Computed values

Q: What does PBEsol give for ScMn2Ga5 (I4/mmm) (spins ferromagnetic)?
A: The magnetic moment is 0.5 μB/atom.

Task: estimate the rev-vdW-DF2 result for rhombohedral vanadium hafnium tantalum sulfide (VHfTaS$_6$) (R-3) (R-3-ordered, unlike-pair fraction 100%).
Answer: magnetic moment 0.2 μB/atom

Task: estimate the HSE06 result for Mn2Au5Si (Pbam).
Answer: magnetic moment 1.2 μB/atom

Q: What does rev-vdW-DF2 give for TiMnTe4 (C2/m)?
A: The magnetic moment is 0.5 μB/atom.

Q: What does OFR2 give for tetragonal vanadium palladium telluride (VPd$_5$Te) (P4/mmm)?
A: The magnetic moment is 0.0 μB/atom.

Q: What does r²SCAN give for monoclinic Mn$_2$Co$_3$Pt$_4$Ni$_3$ intermetallic (P2/m) (+4.5% (001) biaxial strain, out-of-plane dimension fixed)?
A: The magnetic moment is 1.5 μB/atom.

Q: What does r²SCAN give for tetragonal chromium nitride (CrN) (I4/mmm) ((110) biaxial strain, ε = +1%)?
A: The magnetic moment is 0.0 μB/atom.

Task: estimate the HSE06 result for AgFeI4 (C2).
Answer: magnetic moment 0.0 μB/atom

Q: What does optB88-vdW give for cubic V$_3$Zn intermetallic (Pm-3m) (FM state) (remark: doubtful)?
A: The magnetic moment is 0.2 μB/atom.

Task: estimate the LDA result for monoclinic platinum iron nickel silicide (Pt$_2$FeNi$_2$Si$_2$) (C2/m) (two-up, one-down spin sequence).
Answer: magnetic moment 0.1 μB/atom

Task: estimate the PBEsol result for monoclinic lanthanum iron carbide (LaFeC$_2$) (Cc) (fixed CeFeC$_2$ cell).
Answer: magnetic moment 0.2 μB/atom

Task: estimate the r2SCAN+rVV10 result for Pt2VMo2Se10 (P-3m1).
Answer: magnetic moment 0.1 μB/atom

Task: estimate the r²SCAN result for monoclinic EuNi$_2$In$_2$ intermetallic (C2/m).
Answer: magnetic moment 1.4 μB/atom

Q: What does r²SCAN give for triclinic calcium manganese chromium fluoride (Ca$_2$MnCrF$_{10}$) (P-1) (P = 6 GPa)?
A: The magnetic moment is 0.5 μB/atom.

Q: What does r²SCAN give for tetragonal CrPd$_9$Au$_2$ intermetallic (I4/mmm) (I4/mmm-ordered, unlike-pair fraction 67%) (remark: doubtful)?
A: The magnetic moment is 0.0 μB/atom.

Task: estimate the PBEsol+SOC result for hexagonal manganese germanide (Mn$_2$Ge) (P6$_3$/mmc) (FM state).
Answer: magnetic moment 1.4 μB/atom

Task: estimate the MS1 result for beta-oxygen (O).
Answer: magnetic moment 1.0 μB/atom

Q: What does PBEsol give for MnNbCo4 (F-43m)?
A: The magnetic moment is 1.2 μB/atom.

Q: What does SOGGA give for Ni7Sn (Fm-3m) (at 1.5 GPa)?
A: The magnetic moment is 0.3 μB/atom.

Task: estimate the HSE12s result for WCo7 (Fm-3m).
Answer: magnetic moment 2.0 μB/atom

Task: estimate the r²SCAN result for hexagonal Ta$_2$VMn$_3$ intermetallic (P6$_3$/mmc) (remark: doubtful).
Answer: magnetic moment 0.7 μB/atom

Q: What does HSE06 give for thortveitite-type Co$_2$O$_7$P$_2$ (↑↑ spin arrangement)?
A: The magnetic moment is 0.5 μB/atom.

Q: What does HSE06 give for hexagonal MoCo$_7$ intermetallic (P-6m2)?
A: The magnetic moment is 1.5 μB/atom.

Q: What does r2SCAN+SOC give for tetragonal Hf$_2$VRu intermetallic (P4/mmm) (remark: not the ground state)?
A: The magnetic moment is 0.7 μB/atom.

Q: What does vdW-DF give for cubic TiCo intermetallic (Pm-3m) (uniaxial [111] strain of -2.4%) (remark: doubtful)?
A: The magnetic moment is 0.4 μB/atom.

Q: What does r²SCAN give for hexagonal barium iron oxide (BaFe$_4$O$_7$) (P6$_3$/m) (+2.25% axial strain along [1-100] at fixed cross-section) (remark: not the ground state)?
A: The magnetic moment is 1.7 μB/atom.

Q: What does HSE06 give for hexagonal ReCo$_3$ intermetallic (P6$_3$/mmc)?
A: The magnetic moment is 1.4 μB/atom.

Task: estimate the r²SCAN result for monoclinic MnPt$_2$Pd$_8$ intermetallic (C2/m) (FM state).
Answer: magnetic moment 0.6 μB/atom

Q: What does PBEsol give for LiFeBr2I2 (C2)?
A: The magnetic moment is 0.0 μB/atom.

Q: What does rVV10 give for cubic BaCaInO$_6$Ru (F-43m) (remark: not the ground state)?
A: The magnetic moment is 0.3 μB/atom.

Task: estimate the PBEsol result for orthorhombic Sr$_2$Rh$_2$Ru intermetallic (Immm).
Answer: magnetic moment 0.3 μB/atom

Q: What does MS1 give for tetragonal ScFe$_2$Ga$_4$ intermetallic (I4/mmm) (P = 4 GPa)?
A: The magnetic moment is 0.5 μB/atom.